Simulation summary

Crystal & Space group & System & Functional & Remark & top zone-centre optical mode [cm-1] \\
\hline
Zr3Ti3Te4 & Amm2 & +2% uniaxial strain along [100] & rVV10 & without LO-TO splitting & 235 \\